Formula  Symmetry  Case  Theory  Au magnetic moment [μ_B]
nickel  Fm-3m  Au impurity on the (111) surface, unreconstructed, with the B step (close-packed, with a triangular microfacet), on the vicinal (332) surface with terraces 11.3 Å wide, one Au per 7.3 Å of step, with Au attached to the step as an adatom  DFT-PBEsol  0.0